Computed values

formula, symmetry, case, method, remark, result
MnCaC2O6, "R-3, No. 148", "silver-for-calcium substitution (Ag_Ca), on 1 of 4 sublattice sites", WC, doubtful: it includes the strain energy of another functional's geometry, substitution energy 6.88 eV
Ni3PdFe5Mn, "P4mm, No. 99", "molybdenum-for-iron substitution (Mo_Fe) (site 2 of 5), with 20% molybdenum", DFT (LDA), -, average DOS within approximately ±0.4 eV of the Fermi level 1.230 states/eV per atom; degree of spin polarisation around EF -17.38 %; total spin magnetic moment of the cell 14.54 Bohr magnetons; largest local spin magnetic moment μ_spin 2.676 Bohr magnetons
InGaTe3, Cc, -, DFT-PBEsol, -, volume per atom 32.8 A^3/atom
SnAg2Se2Te, "Cmc2_1, No. 36", -, PET-OMAD-S (machine-learned potential), -, bulk modulus B 46 GPa
MoW3S7Se, "Pm, No. 6", "neutral interstitial tungsten (W_i), 24-atom supercell", mBEEF, "doubtful: the moment doesn't fit the electron count, so bands are partly filled on this k-mesh", total spin magnetic moment of the cell 0.826 Bohr magnetons; largest local spin magnetic moment μ_spin 0.199 Bohr magnetons
NaBC, "P6_3/mmc, No. 194", "(11-20)-oriented surface, 5.6 Å thick", DFT-r2SCAN, -, computed VBM–CBM gap 1.22 eV
SnPtSc, "P6_3mc, No. 186", -, r2SCAN+SOC, -, average DOS within approximately ±0.2 eV of the Fermi level 0.609 states/eV per atom
Nb2Cu3O8, "P-1, No. 2", -, DFT-PBEsol, not the ground state, aggregate shear-wave velocity VS 2.920 km/s; Debye temperature from elastic wave velocities 431.8 K
TaZrSi, "P4/nmm, No. 129", -, DFT-PBEsol, -, heat of formation -0.76 eV per atom
TiRh5Zn2, I4/mmm, "(100) surface, 5.9 Å film", DFT-r2SCAN, -, nearest-neighbor distance averaged over all atoms 2.568 Å; film thickness (nucleus to nucleus) 4.308 Å; minimum nearest-neighbour distance 2.528 Å
Bi2ZnCaBa, "Cmc2_1, No. 36", "tin-for-bismuth substitution (Sn_Bi) (8-fold site), on 1 of 12 sublattice sites", SG4, -, substitution energy 0.57 eV
In5Cu, "I4/mcm, No. 140", "(100)-oriented surface, 7.0 Å thick", DFT-PBEsol, -, surface energy 0.58 J m-2
Cu2BaGeS3Se, "P1, No. 1", "neutral selenium monovacancy (V_Se), 32-atom supercell", rev-vdW-DF2, -, computed maximum bandgap in the neighbourhood of the Fermi energy 0.838 eV; computed energy of the lowest unoccupied state relative to the highest occupied state 0.838 eV
LiTl, Pm-3m, "(110) surface, 7.2 Å film", rev-vdW-DF2, -, average DOS within approximately ±0.2 eV of the Fermi level 0.480 states/eV per atom
Ni3V2, "Cmcm, No. 63", "(100)-oriented surface, 19.0 Å thick", HSEsol, -, magnetization M 0.81 μB per atom
BiSc4Se3, "I4/mmm, No. 139", -, DFT-r2SCAN, -, calculated density 5.830 g/cm3; nearest-neighbor distance averaged over all atoms 2.752 Å; lattice parameter along the a axis 5.636 Å; lattice parameter c 11.22 Å; mean bond length at the Se site for 6-fold coordination 2.799 Å
Pb2Ag3CuTe6, "P1, No. 1", -, PET-MAD-S 1.6 (machine-learned potential), -, volume per atom 33.5 A^3/atom
AlPtNb6, "Pm-3, No. 200", "tin-for-aluminum substitution (Sn_Al), on 1 of 4 sublattice sites", MACE-MPA-0 (machine-learned potential), -, substitution energy 0.37 eV
TaNi4P2, P42/mnm, "(001) surface, 7.0 Å film", MACE-MPA-0 (machine-learned potential), -, surface energy 1.88 J m-2
DySI, "Pmmn, No. 59", -, rVV10, not the ground state, magnetization M 1.67 μB per atom
Al2InP3, "P3m1, No. 156", "germanium-for-aluminum substitution (Ge_Al) (site 4 of 4), on 1 of 16 sublattice sites", SCAN+rVV10, "doubtful: the moment doesn't fit the electron count, so bands are partly filled on this k-mesh", total spin magnetic moment of the cell 0.556 Bohr magnetons; largest local spin magnetic moment μ_spin 0.076 Bohr magnetons
BaPdO3, C2/m, -, DFT-r2SCAN, -, heat of formation -1.65 eV per atom
SrSiAs2O8, "C2/m, No. 12", "(100)-oriented surface, 7.9 Å thick", DFT-r2SCAN, -, nearest-neighbor distance averaged over all atoms 1.762 Å; film thickness (nucleus to nucleus) 7.220 Å; minimum nearest-neighbour distance 1.652 Å
Bi3Ir4SbSe4, "R3, No. 146", -, PET-MAD-S 1.6 (machine-learned potential), -, aggregate shear-wave velocity VS 2.475 km/s; Debye temperature from elastic wave velocities 296.0 K
AlCoMn2, "F-43m, No. 216", "germanium-for-cobalt substitution (Ge_Co), on 1 of 8 sublattice sites", MS0, "doubtful: the moment doesn't fit the electron count, so bands are partly filled on this k-mesh", computed energy of the lowest unoccupied state relative to the highest occupied state 0.000 eV
CaZnOS, P63mc, "(11-20) surface, 3.7 Å film", r2SCAN+D3(BJ)-ATM, -, IP 5.72 eV
PtNi2Cu3, Cm, "(010) surface, 7.8 Å film", DFT-PBEsol, -, computed VBM–CBM gap 0.00 eV
In3AlAs2Sb2, P3m1, "(11-20) surface, 8.8 Å film", DFT-PBEsol, -, surface energy 0.35 J m-2
HfCa2O4, "Pbam, No. 55", "(100)-oriented surface, 11.4 Å thick", DFT (LDA), doubtful: it includes the strain energy of another functional's geometry, surface energy 1.55 J m-2
Al3Rh2Nb, "P4/mmm, No. 123", -, PET-OMat-S (machine-learned potential), -, volume per atom 14.6 A^3/atom
Pd4La2P3, "I-4m2, No. 119", "(100)-oriented surface, 4.2 Å thick", DFT-HSE06, -, electron work function 3.83 eV
Al9PdAg5Ca6, "Cm, No. 8", near configuration, DFT-HSE06, -, average DOS within approximately ±0.4 eV of the Fermi level 0.360 states/eV per atom